{"compound": "MnNiSb2", "space_group": "P-3m1", "method": "AM05", "remark": "not the ground state", "electronic density of states near the Fermi level (within about 0.2 eV) [states/eV per atom]": 0.798, "mean magnitude of the group velocity on the Fermi surface [10⁵ m/s]": 4.278, "degree of spin polarisation around EF [%]": -39.73, "largest on-site spin moment [μB]": 3.449}
{"compound": "Ni2CoAgIn2", "space_group": "Amm2", "method": "BEEF-vdW", "electronic density of states near the Fermi level (within about 0.2 eV) [states/eV per atom]": 0.795, "degree of spin polarisation around EF [%]": -37.23, "largest on-site spin moment [μB]": 1.799}
{"compound": "Ba2Au4Zn3Ga", "space_group": "P-4m2", "system": "+3% biaxial strain in the (001) plane", "method": "mBEEF", "electronic density of states near the Fermi level (within about 0.2 eV) [states/eV per atom]": 0.349}
{"compound": "MnFe5In4", "space_group": "P4/mmm", "method": "HISS", "remark": "doubtful: the cell isn't fully relaxed", "electronic density of states near the Fermi level (within about 0.2 eV) [states/eV per atom]": 0.241, "degree of spin polarisation around EF [%]": -2.44, "largest on-site spin moment [μB]": 4.272}
{"compound": "Mg5Sn3", "space_group": "P4/mmm", "system": "in the Cd5Sn3 lattice", "method": "MS2", "electronic density of states near the Fermi level (within about 0.2 eV) [states/eV per atom]": 0.451}
{"compound": "CoIn6", "space_group": "P4/mmm", "system": "ε_[100] = +1%, uniaxial", "method": "BEEF-vdW", "electronic density of states near the Fermi level (within about 0.2 eV) [states/eV per atom]": 0.629}
{"compound": "Hg2ZnTe3", "space_group": "P-3m1", "method": "rVV10", "remark": "doubtful", "electronic density of states near the Fermi level (within about 0.2 eV) [states/eV per atom]": 0.529}
{"compound": "HfTa2SiC4", "space_group": "R3m", "method": "r2SCAN-L", "remark": "doubtful: the average over energy may be far from the value at the Fermi level itself, and can even change the other way", "electronic density of states near the Fermi level (within about 0.2 eV) [states/eV per atom]": 0.177}
{"compound": "NaNi2AlSe4", "space_group": "I-42m", "method": "WC", "electronic density of states near the Fermi level (within about 0.2 eV) [states/eV per atom]": 0.358}
{"compound": "TaS2 (tantalum disulfide)", "system": "2D sheet", "method": "LDA", "electronic density of states near the Fermi level (within about 0.2 eV) [states/eV per atom]": 0.803}
{"compound": "PdNb2S6", "space_group": "C2/m", "system": "1.5 GPa", "method": "r2SCAN+rVV10", "electronic density of states near the Fermi level (within about 0.2 eV) [states/eV per atom]": 0.144}
{"compound": "TaAg2Cu", "space_group": "P4/mmm", "method": "PBEsol+SOC", "electronic density of states near the Fermi level (within about 0.2 eV) [states/eV per atom]": 0.557, "mean magnitude of the group velocity on the Fermi surface [10⁵ m/s]": 5.170}